{"formula": "tetragonal SrMg2InGe", "sg": "No. 107", "case": "neutral magnesium on the indium site, 25-atom supercell, referenced to the pure elements", "xc": "PBEsol", "E_f [eV]": 0.6}
{"formula": "monoclinic Ga5AlAs3Sb3", "sg": "No. 8", "case": "neutral vacant gallium site (site 4 of 5), 36-atom supercell, referenced to the pure elements", "xc": "OFR2", "remark": "doubtful: it includes the strain energy of another functional's geometry", "E_f [eV]": 3.0}
{"formula": "tetragonal ScGeSe", "sg": "No. 129", "case": "neutral vacant selenium site, 24-atom supercell, referenced to the pure elements", "xc": "HSE06", "remark": "doubtful: it includes the strain energy of another functional's geometry", "E_f [eV]": 2.2}
{"formula": "hexagonal scandium antimonide", "sg": "No. 194", "case": "neutral scandium on the antimony site (site 2 of 2), 32-atom supercell, Sb-rich conditions", "xc": "PET-OMAD-S (machine-learned potential)", "E_f [eV]": 5.9}
{"formula": "orthorhombic GaAl5Sb6", "sg": "No. 25", "case": "neutral aluminum on the gallium site, 48-atom supercell, referenced to the pure elements", "xc": "r2SCAN+D3(BJ)", "E_f [eV]": -0.1}
{"formula": "monoclinic Gd2SCl4", "sg": "No. 15", "case": "neutral sulfur on the chlorine site (next to 2 Gd), 28-atom supercell, referenced to the pure elements", "xc": "PBEsol", "E_f [eV]": 2.7}
{"formula": "orthorhombic Zr3Ti3V4Si6", "sg": "No. 38", "case": "neutral vacant silicon site (next to 2 Si, 2 Ti, 4 V and 3 Zr), 32-atom supercell, referenced to the pure elements", "xc": "MACE-MPA-0 (machine-learned potential)", "E_f [eV]": 3.5}
{"formula": "BiInSb2Te6", "sg": "P1", "case": "neutral Te vacancy (site 6 of 6), 30-atom cell, from the pure elements", "xc": "TM", "remark": "doubtful: it includes the strain energy of another functional's geometry", "E_f [eV]": 1.8}
{"formula": "tetragonal ScFeCo2C", "sg": "No. 123", "case": "neutral vacant cobalt site, 30-atom supercell, referenced to the pure elements", "xc": "LDA", "remark": "doubtful: it includes the strain energy of another functional's geometry", "E_f [eV]": 1.8}
{"formula": "monoclinic MoPAs", "sg": "No. 12", "case": "neutral vacant arsenic site, 36-atom supercell, referenced to the pure elements", "xc": "r2SCAN-L", "remark": "doubtful: it includes the strain energy of another functional's geometry", "E_f [eV]": 1.6}
{"formula": "Pt4InP", "sg": "P4/mmm", "case": "neutral P-on-In antisite, 24-atom cell, from the pure elements", "xc": "TM", "remark": "doubtful: it includes the strain energy of another functional's geometry", "E_f [eV]": 1.4}
{"formula": "monoclinic MgCd4S2Se3", "sg": "No. 8", "case": "neutral vacant sulfur site (next to 4 Cd), 30-atom supercell, referenced to the pure elements", "xc": "LDA", "remark": "doubtful: it includes the strain energy of another functional's geometry", "E_f [eV]": 3.3}
{"formula": "monoclinic TaW3S3Se5", "sg": "No. 8", "case": "neutral tantalum self-interstitial, 24-atom supercell, referenced to the pure elements", "xc": "optB88-vdW", "remark": "doubtful: it includes the strain energy of another functional's geometry", "E_f [eV]": 1.9}
{"formula": "rhombohedral Mg2Ni3B", "sg": "No. 166", "case": "neutral boron on the nickel site, 24-atom supercell, referenced to the pure elements", "xc": "LDA", "remark": "doubtful: it includes the strain energy of another functional's geometry", "E_f [eV]": 1.2}
{"formula": "HfFe4Pd", "sg": "F-43m", "case": "neutral Hf vacancy, 24-atom cell, from the pure elements", "xc": "HSE06", "remark": "doubtful: it includes the strain energy of another functional's geometry", "E_f [eV]": 3.3}
{"formula": "monoclinic Sn2Ge5C", "sg": "No. 6", "case": "neutral carbon self-interstitial, 32-atom supercell, referenced to the pure elements", "xc": "r²SCAN", "E_f [eV]": 1.7}